DFT results

near-interface O vacancy in Al2SiO5/GaN(0001), 0.8 Å into the amorphous Al2SiO5 from interface 1, the Ga face, (0001), of GaN against Al2SiO5; HSE06 (remark: one site in one model; this method missed its lab check); thermodynamic charge transition level ε(+1/0) referenced to the GaN valence band maximum: 2.73 eV
vacancy-mediated diffusion of substitutional W paired with a vacancy on the Ni sublattice along the Σ3 (111)[1-10] symmetric tilt boundary of CsCl-type NiAl; PBEsol (remark: not checked against measurements); ΔE_seg (reference: same defect in bulk NiAl, negative = segregation favored): -0.57 eV
MgO (magnesium oxide), osmium atom occupying a magnesium lattice site, charge +1, spin 1/2, about D4h symmetry, nucleus: O with 1 Os at 2.07 Å and 5 Mg at 2.13 to 2.16 Å, 2.07 Å from the atom with the most spin, mean of 4 alike; PBEsol on HSE06 geometries; ¹⁷O isotropic hyperfine coupling constant: -1.12 MHz; anisotropic ¹⁷O hyperfine coupling constant b (A∥ = a + 2b): -9.54 MHz; oxygen-17 quadrupole coupling constant (QCC): -3.80 MHz; ∫(ρ↑ − ρ↓) dV over the atom's Voronoi cell: 0.063 electrons
amorphous In-Ga-Zn oxide (In:Ga:Zn = 1:3:2), O atom (bonded to 1 In and 2 Ga; 3.92 Å from the defect) (the higher in coupling of 2 such) at interstitial H (charge +1; as a hydroxyl; nearest metals Ga at 2.4 Å, Ga at 2.5 Å, Ga at 2.5 Å, Zn at 2.6 Å and In at 3.1 Å); r²SCAN (remark: such values missed their lab check; a learned potential made the glass); ¹⁷O quadrupole coupling C_Q (eQV_zz/h): 6.01 MHz; asymmetry parameter of the nuclear quadrupole interaction: 0.18
rearranged bare β-Si3N4(0001) after chlorine adsorption to a coverage of 5.3 nm⁻², 1.50 nm² cell; HSE06//r2SCAN+rVV10 (remark: a rebuilt layer, which a real surface needn't reach); ΔV_vac relative to the unmodified surface, referenced to the bulk-like potential in the slab interior: 0.44 eV
SiO2(101) (α-cristobalite, 4.9 single silanols/nm²), reaction In-O-H* + Sn(NMe2)4 → In-O-Sn(NMe2)3* + HNMe2 (next cycle's ligand exchange; following O-H* + InMe3 → O-InMe2* + CH4 and then O-InMe2* + H2O → O-InMe(OH)* + CH4 and then O-InMe(OH)* + H2O → O-In(OH)2* + CH4; the grafted In is bonded to one O and one OH of the surface), 1.63 nm² cell; r2SCAN+rVV10 (remark: the starting surface has a lower form); saddle-point distance R(H···N) of the bond formed in the reaction: 1.34 Å; saddle-point distance R(Sn···O) of the bond formed in the reaction: 2.25 Å; saddle-point distance R(O···H) of the bond broken in the reaction: 1.19 Å; saddle-point distance R(Sn···N) of the bond broken in the reaction: 2.15 Å; lower bound on the imaginary frequency of the transition state: 985 cm-1
grain boundary diffusion of Ge along the Σ5 (210)[001] symmetric tilt grain boundary in fcc Ir; RPBE (remark: the same calculation in r2SCAN missed its lab check); Em of the substitutional Ge–Ir vacancy pair along [001]: 1.39 eV; Em of the substitutional Ge–Ir vacancy pair along [1-20]: 1.81 eV; Em(Ge_i) along [001], interstitial or interstitialcy: 1.13 eV; Em(Ge_i) along [1-20], interstitial or interstitialcy: 1.94 eV
alpha-Al2O3 (R-3c), interstitial N, net spin 0 μB at charge +3 and 1 μB at charge +2; r²SCAN (remark: the same atoms are lower as another defect; a lower electronic state was found; the carrier changes its orbital on the way; such barriers missed their lab check, and real ones can be far lower); height of the crossing point above the initial-state minimum in the configuration coordinate diagram, hole capture at q = +2: 0.42 eV
hydroxylated m-HfO2(001) slab with 7.6 bridge-bonded OH per nm² of surface, O atom (bonded to N, and to Hf of the surface) of intact adsorbed N2O, coverage 0.95 per nm²; r2SCAN ΔSCF on r2SCAN+rVV10 geometries (remark: not checked against measurements; less sure, as electrons probably drifted into a level that the hole pulls down); O 1s XPS chemical shift referenced to the O atom bonded to N in the free N2O molecule: -0.82 eV; screening contribution to the O 1s binding energy shift with respect to O bound to N in gaseous N2O: -1.64 eV
wurtzite ZnO (P63mc), Pb on Zn's site, charge +1, spin 1/2, about C3v symmetry, nucleus: Zn with 4 O at 1.94 to 2.00 Å, 3.34 Å from the atom with the most spin, mean of 6 alike; HSE06 (remark: the isotropic part lacks core polarization); isotropic hyperfine coupling constant of ⁶⁷Zn: -1.46 MHz; Zn-67 anisotropic HFCC A_dip (A∥ = A_iso + 2A_dip): 0.23 MHz
Aurivillius-phase strontium bismuth tantalate (Cmc21, no. 36), copper atom occupying a bismuth lattice site; HSE06 (remark: less sure for a partly filled d or f shell; a charge may not be stable; the host's gap is unsure; this method missed its lab check); E(4+/3+) - E_VBM: 0.49 eV; E_CBM - E(4+/3+): 3.27 eV; E(3+/0) - E_VBM: 0.98 eV; E_CBM - E(3+/0): 2.77 eV; E(0/-) - E_VBM: 1.12 eV; E_CBM - E(0/-): 2.64 eV
LiIr3 (Imm2, no. 44), (111) top surface, current in that plane and perpendicular to [10-1], single crystal with fully diffuse surfaces; r2SCAN + a Boltzmann size-effect model (remark: not checked against measurements; its bulk resistivity comes from a calculation that missed its lab check); line resistivity at 295 K (5 nm CD, aspect ratio 1): 42.9 μΩ-cm; line resistivity at 295 K (10 nm CD, aspect ratio 1): 32.4 μΩ-cm; line resistivity at 295 K (20 nm CD, aspect ratio 1): 27.1 μΩ-cm
Ni3Si (trinickel silicide) (Pm-3m, no. 221), vacancy-mediated migration of manganese, on Ni's site, paired with a vacancy of Ni, rich limits set by the pure elements or spontaneous vacancies, ignoring other compounds; optB86b-vdW on r2SCAN geometries (remark: the same calculation in r2SCAN missed its lab check; an upper bound; diffusion in real samples may be far faster); diffusion activation energy at the equilibrium vacancy concentration under Ni-rich conditions: 2.54 eV; diffusion activation energy at the equilibrium vacancy concentration under Si-rich conditions: 1.93 eV
TiB2 (titanium diboride) (P6/mmm, no. 191), vacancy-mediated migration of magnesium, on Ti's site, paired with a vacancy of Ti; PBEsol on r2SCAN geometries (remark: the same calculation in r2SCAN missed its lab check; may not be converged with the cell's size); extrinsic diffusion activation energy (fixed vacancy concentration): 5.99 eV
rearranged bare monoclinic ZrO2(001) after replacement of 5.6 O/nm² with 2 Cl each, 1.07 nm² cell; RPBE//r2SCAN+rVV10 (remark: a rebuilt layer, which a real surface needn't reach); ΔV_vac relative to the unmodified surface, referenced to the bulk-like potential in the slab interior: 0.89 eV
alpha-tantalum, complex formed by a silver substitutional and a single vacancy, in the lowest form on its migration path; PBEsol (remark: this method missed its lab check); lowest eigenvalue of the elastic dipole tensor (positive for lattice expansion): -12.0 eV; second-largest principal component of the elastic dipole tensor (positive if the defect expands the lattice): -12.0 eV; highest principal component of the elastic dipole tensor, P_max (positive for expansion of the host): -10.7 eV
Si2N2O (Cmc21), C on N's site next to N on O's site, in its lowest form at each charge; HSE06 (remark: the supercell may bias an open shell's anisotropy; not checked against measurements); ∂E^f/∂ε_biax, (001) plane, tensile ε > 0, q = -1, EF = VBM: -142 meV/%; strain derivative of the defect formation energy under uniaxial tension along [100], charge state -1, Fermi level at the VBM: -81 meV/%
GaN (gallium nitride), complex formed by a scandium atom occupying a gallium lattice site and a native nitrogen interstitial, charge +2, spin 1/2, about Cs symmetry, nucleus: N with 1 N at 1.18 Å, 1 Ga at 2.04 Å and 1 Sc at 2.37 Å, part of the defect and with the most spin, mean of 2 alike; HSE06; a_iso(¹⁴N): 12.3 MHz; ¹⁴N dipolar HFCC A_dip (A∥ = A_iso + 2A_dip): 21.8 MHz; ¹⁴N NQCC: 4.87 MHz; nuclear quadrupole coupling asymmetry η: 0.24; ∫(ρ↑ − ρ↓) dV over the atom's Voronoi cell: 0.380 electrons; local s-channel spin population (PAW-sphere projection): 0.008 electrons
Nb_Mo in MoSi2(112) (tetragonal, Si-terminated, site depth 3.1 Å); rev-vdW-DF2 (remark: this method missed its lab check on pure metals); formation energy of substitutional Nb on the Mo site (referenced to the elemental solids): 0.18 eV; E_seg (vs. equivalent site 5.0 Å deep, negative when this site is preferred): -0.07 eV
TS4 of Ge-O bond breaking in Ge(OH)3-OGe(OH)3 (GeO2 cluster model) by H2O in water, 4 further explicit waters, in pure water, associative path; at this point: Ge-O breaks; ωB97M-V/SMD//B3LYP-D4; Ge-O WBO (bond to leaving group): 0.12; q_IAO(central Ge): 1.77 e; IAO-derived partial atomic charge on the O being displaced: -0.85 e
N_O with added H near the a-HfO2/a-In2O3 interface, 0.6 Å into the amorphous In2O3 from interface 1; HISS (remark: one site in one model; a metastable level in HSE06; the glass itself may hold the carrier; the passivant doesn't stay bonded at the defect; includes a wider rearrangement of the stack; its depth differs with its charge; the same calculation in HSE06 missed its lab check); trap energy ET − EV for the +2/+1 transition, with respect to the a-In2O3 valence band: 2.45 eV
tetragonal (P42/nmc) Hf0.5Zr0.5O2 with Ta on 12.5% of the cation sites and N on 6.25% of the anion sites, stress-free, one quasi-random Hf14Zr14Ta4O60N4 cell; r²SCAN (remark: the same calculation in r2SCAN+rVV10 missed its lab check; the tetragonal cell is distorted, and is tetragonal only on average); mean static relative permittivity at constant strain: 59.5; lowest eigenvalue of the clamped static dielectric tensor: 19.5; second-largest principal static permittivity at constant strain: 65.1; ε_max^S (static, largest principal value): 94.0
SrTiO3 in the perovskite structure with 6 Ca and 6 Zr substituting for Sr and Ti, respectively, per 8 f.u., one quasi-random cell, stress-free, space group P1, pseudocubic axes a ≤ b ≤ c, single domain at 0 K and fixed strain; r2SCAN+rVV10 with PBEsol's Born charges and ε∞ (remark: this method missed its lab check; the perovskite cell's tilts and polarity may come from its cation order; the cell is polar, so this may be a frozen ferroelectric's response; omits the quantum motion that keeps real SrTiO3 non-polar); avg. static dielectric constant κ: 46.3; static dielectric tensor component εaa: 62.4; total (electronic + ionic) dielectric constant along b: 45.5; static dielectric constant along c: 30.9
aqueous cleavage of the Zn-O bond of Zn(OH)(H2O)2-OZn(OH)(H2O)2 (a cluster model of an oxide of In, Ga, Zn or Sn, such as IGZO or ITO) by HO2⁻ (keeping its O-O bond), 3 further explicit waters, etchant at 1 mol/L, a path on which the metal first binds the new group; LC-ωPBE-D3(BJ)/SMD//B3LYP-D4 (remark: this method missed its lab check; includes the metal's uptake of water; the metal may hold too few waters; forms with a further bridge, which can be much lower, were left out); complexation free energy at 25 °C (reactant complex minus separated reactants): -31.2 kJ/mol
Ca-decorated bcc Mo Σ3(110) twist GB, substituting for Mo 1.2 Å from the boundary plane, one solute atom per 0.84 nm²; r²SCAN (remark: this method missed its lab check); energy change on moving the solute from a substitutional site in bulk Mo to the segregation site: -0.07 eV
C-for-O substitution with H introduced near the bixbyite In2O3(001)/amorphous Al2O3 heterointerface, 6.2 Å into the bixbyite In2O3 from interface 1; HSE06 (remark: one site in one model; one charge is only metastable; includes a wider rearrangement of the stack; this method missed its lab check); position of the +3/+2 defect level above the bixbyite In2O3 valence band maximum: 2.92 eV
the aqueous conversion of [Co(C2H6NO)(H2O)4]²⁺ (octahedral, singlet, ligand bound by 1 alcohol O and 1 amine N) to [Co(C2H6NO)(H2O)4]²⁺ (octahedral, quintet, ligand bound by 1 alcohol O and 1 amine N), ligand, in any protonation state: ethanolamine; PBE0-D3(BJ)/SMD//B3LYP-D4 with no outer waters (remark: not checked against measurements); ΔG°(25 °C): -7.9 kJ/mol
reaction Rh(C2H4)2(Cp)* → Rh(cyclo[CCHCHCHCH])(C2H4)2* + H* on Rh(211) precovered with 7.9 NH per nm², 1.78 nm² cell; harmonic transition-state theory on r2SCAN+rVV10//rev-vdW-DF2 (remark: the same calculation in rev-vdW-DF2 missed its lab check on clean surfaces' barriers; the slab's lower magnetic state isn't used; may be too fast, as any rise to the separated fragments isn't counted); log10 of the forward rate constant in s⁻¹ at 200 °C: 4.4; log10 of the forward rate constant in s⁻¹ at 300 °C: 5.8; log10 of the forward rate constant in s⁻¹ at 400 °C: 6.7; log10 of the reactive sticking probability at 300 °C, assuming no blocking by the layer: -3.1
GaP (gallium phosphide), complex formed by a magnesium atom occupying a gallium lattice site and a phosphorus-site vacancy, charge +2, atom: Mg with 3 P at 2.41 Å, part of the defect; PBEsol ΔSCF on r2SCAN geometries (remark: such values missed their lab check, which had only other elements; one k-point can split like atoms by about 0.3 eV; the frozen core may make Mg's shifts 10 to 20% too large); Mg 2p core-level shift with respect to Mg_Ga in the -1 charge state: 1.60 eV
free pair of neutral tantalum and mercury atoms, lowest electronic state found, relative to the separate atoms; scalar-relativistic ωB97M-V (remark: not checked against measurements); V(r = 1 Å): 321.4 eV; V(r = 1.1 Å): 202.5 eV
h-BN (P63/mmc), N on B's site next to N on B's site, at the measured lattice, charge 0, atom: N with 3 N at 1.46 to 1.52 Å, part of the defect; HSE06 ΔSCF on r2SCAN geometries (remark: such values missed their lab check); N 1s core-level shift relative to the perfect crystal: 3.63 eV
HfSiO4 (hafnium silicate) (I41/amd, no. 141), complex formed by a titanium atom occupying a hafnium lattice site and a silicon-site vacancy, charge -1, spin 1/2, about C2v symmetry, nucleus: Si with 4 O at 1.62 to 1.64 Å, 3.36 Å from the atom with the most spin, mean of 2 alike; PBEsol on HSE06 geometries (remark: the isotropic part lacks core polarization); isotropic ²⁹Si hyperfine parameter A_iso: 0.39 MHz; ²⁹Si anisotropic HFCC A_aniso (A∥ = A_iso + 2A_aniso): -0.36 MHz